With hybrid DFT (HSE06), we obtain for Cd3HgSe4 (R3m, no. 160) a computed minimum direct energy gap of 0.874 eV, a directionally averaged hole effective mass (harmonic mean) of 0.199 m_0, a polycrystalline shear modulus in the Voigt-Reuss-Hill approximation of 16.56 GPa, a Young's modulus E in the Hill approximation of 44.78 GPa, a second-order elastic constant C11 of 77.90 GPa and a second-order elastic constant C12 of 39.42 GPa.

With hybrid DFT (HSE06), we obtain for La2Hg6SiGe (Amm2, no. 38) a formation energy per atom of -0.36 eV atom⁻¹.

With SCAN0, we obtain for SiBi4Se7 (P-3m1) (-4.5% biaxial strain in the (0001) plane) a computed minimum direct energy gap of 1.583 eV.

Calculations on Ba4SbO6 (R-3c) with DFT (PBEsol) yield a volume per atom of 18.1 Å3/atom.